DFT results

Compound; Space group; System; Functional; Remark; ⁶⁹Ga isotropic hyperfine coupling [MHz]; ⁶⁹Ga anisotropic hyperfine parameter b (A∥ = a + 2b) [MHz]
wurtzite GaN; P63mc; iridium at an interstitial site (Ir_{i}), charge +2, spin 1/2, about Cs symmetry, nucleus: Ga with 4 N at 1.90 to 1.92 Å, 3.49 Å from the atom with the most spin; r²SCAN on HSE06 geometries; "this charge is never the stable one; the isotropic part lacks core polarization; in a test radical the isotropic part was over 25% off the all-electron value"; 1.74; 5.77
beta-Ga2O3; -; defect pair of lithium at an interstitial site and zinc replacing gallium (Li_{i}–Zn_{Ga}), charge +1, spin 1/2, on the Ga site with 4 O at a mean 1.84 Å, about C1 symmetry, nucleus: Ga with 4 O at 1.82 to 1.88 Å, 3.12 Å from the atom with the most spin; DD-PBE0 on HSE06 geometries; the isotropic part lacks core polarization; -32.9; 0.68